{"compound": "Hg3 Mn1", "space_group": "No. 123", "method": "PBE", "E_form [eV per atom]": 0.27}
{"compound": "ordered FeS0.25Te0.75", "space_group": "No. 99", "method": "r²SCAN", "remark": "doubtful: it includes the strain energy of another functional's geometry", "E_form [eV per atom]": -0.03}
{"compound": "Bi1 P1 Ru4", "space_group": "No. 99", "method": "PET-OMat-S (machine-learned potential)", "E_form [eV per atom]": 0.25}
{"compound": "Co2 Ru1 Si6", "space_group": "No. 164", "method": "PET-OMat-S (machine-learned potential)", "E_form [eV per atom]": -0.38}
{"compound": "Al2 Mg2 Sr1", "space_group": "No. 8", "method": "revTPSS", "remark": "doubtful: it includes the strain energy of another functional's geometry", "E_form [eV per atom]": -0.07}
{"compound": "Mo1 N1", "space_group": "No. 194", "method": "SevenNet-0 (machine-learned potential)", "E_form [eV per atom]": -0.44, "expt.": "Mo1 N1 (phase not stated): formation enthalpy -17 kcal/mol"}
{"compound": "TaNbP2", "space_group": "Imm2", "system": "Imm2 order with 33% unlike pairs", "method": "LAK", "remark": "doubtful: it includes the strain energy of another functional's geometry", "E_form [eV per atom]": -0.97}
{"compound": "C3 Ti1 Zr2", "space_group": "No. 164", "method": "PET-MAD-S 1.6 (machine-learned potential)", "E_form [eV per atom]": -1.01}
{"compound": "Au2 Ni1 Sn1", "space_group": "No. 225", "method": "r²SCAN", "E_form [eV per atom]": 0.11}
{"compound": "Al1 Hf2 K1 O6", "space_group": "No. 123", "method": "LDA", "remark": "doubtful: it includes the strain energy of another functional's geometry", "E_form [eV per atom]": -2.86}
{"compound": "Mo6AlSi", "space_group": "Pm-3", "method": "PET-MAD-S 1.6 (machine-learned potential)", "E_form [eV per atom]": -0.29}
{"compound": "Li1 Ni1 P1", "space_group": "No. 129", "method": "PBEsol", "remark": "doubtful: it includes the strain energy of another functional's geometry", "E_form [eV per atom]": -0.63}
{"compound": "Hg1 Mg5 Se2 Te4", "space_group": "No. 156", "method": "PBEsol", "E_form [eV per atom]": -0.81}
{"compound": "Ga2 In1 N2 Sb1", "space_group": "No. 156", "method": "PET-MAD-S 1.6 (machine-learned potential)", "E_form [eV per atom]": -0.31}
{"compound": "sodalite-type MgO", "method": "PBE", "E_form [eV per atom]": -2.60, "expt.": "MgO (Fm-3m): formation enthalpy -601.6 kJ/mol (298 K, microcrystal)"}
{"compound": "C1 Ge2 Si2 Zr1", "space_group": "No. 44", "method": "PBEsol", "remark": "doubtful: it includes the strain energy of another functional's geometry", "E_form [eV per atom]": 0.12}
{"compound": "Ca1 Mg1 P4 Ti2", "space_group": "No. 123", "method": "r²SCAN", "E_form [eV per atom]": -0.86}
{"compound": "ordered Hf2Nb0.5Ta2.5Si3", "space_group": "No. 143", "method": "PET-OMAD-S (machine-learned potential)", "E_form [eV per atom]": -0.69}
{"compound": "ordered Ba0.5Ca0.5ZrO3", "space_group": "No. 121", "method": "MACE-MPA-0 (machine-learned potential)", "E_form [eV per atom]": -3.35}
{"compound": "Al4 Cu1 Ru1", "space_group": "No. 123", "method": "TPSS", "remark": "doubtful: it includes the strain energy of another functional's geometry", "E_form [eV per atom]": -0.22}
{"compound": "O6 P1 Pb2 Sb1", "space_group": "No. 225", "method": "MACE-MPA-0 (machine-learned potential)", "E_form [eV per atom]": -1.42}
{"compound": "Fe1 Ir3", "space_group": "No. 221", "method": "SevenNet-l3i5 (machine-learned potential)", "E_form [eV per atom]": -0.01}
{"compound": "Be1 Cd4 Te8 Zn3", "space_group": "No. 6", "method": "PET-MAD-S 1.6 (machine-learned potential)", "E_form [eV per atom]": -0.54}
{"compound": "Al1 B3 N2 P2", "space_group": "No. 160", "method": "MACE-MPA-0 (machine-learned potential)", "E_form [eV per atom]": -0.51}